Crystal, Space group, Functional, Formation energy [eV/atom]
Hf2TiSSe5, P3m1, HSE06+D3(BJ), -1.50
Cu2NiW, #47, r2SCAN, 0.29